Calculated properties

Task: estimate the DFT-PBEsol result for Y<sub>2</sub>Pt<sub>3</sub>PdGa<sub>2</sub> intermetallic (#156).
Answer: bulk modulus 139 GPa

Q: What does DFT-r2SCAN give for As3AuO6 (C2/m) (at 2 GPa)?
A: The theoretical direct band gap is 2.018 eV.

Q: What does DFT-r2SCAN give for Ba<sub>3</sub>Sn<sub>2</sub>O<sub>7</sub> (barium tin oxide) (#65) (-0.8% (100) biaxial strain)?
A: The elastic strain energy is 1.140 meV per atom and the direction-averaged in-plane stress σ<sub>ip</sub> (positive for tension) is -1.106 GPa.

Task: estimate the OFR2 result for Pb<sub>2</sub>RuTaO<sub>6</sub> (lead ruthenium tantalum oxide) (#123) (+1% (110) biaxial strain).
Answer: density of states N(E) averaged over approximately E<sub>F</sub> ± 0.2 eV 0.247 states/eV per atom, electron spin polarization in an energy window around E<sub>F</sub> -71.44 % and largest local spin magnetic moment μ<sub>spin</sub> 0.750 Bohr magnetons

Task: estimate the TASK result for B<sub>3</sub>P<sub>2</sub>As (#25) (pressurized to 8 GPa).
Answer: theoretical band gap E<sub>g</sub> 1.29 eV

Task: estimate the PET-OMat-S (machine-learned potential) result for W2Mo2CrC5 (Amm2) (-4.5% biaxial strain in the (001) plane, other dimensions held).
Answer: elastic strain energy 132.1 meV per atom and direction-averaged in-plane stress σ<sub>ip</sub> (positive for tension) -51.93 GPa

Task: estimate the revTPSS result for C6H6N2OSe2 (P21) (remark: doubtful: it includes the strain energy of another functional's geometry).
Answer: ΔE<sub>f</sub> 0.06 eV/atom

Task: estimate the DFT-PBEsol result for Li<sub>7</sub>TaO<sub>6</sub> (lithium tantalum oxide) (#146).
Answer: hole effective mass (harmonic mean over directions) 1.146 m_e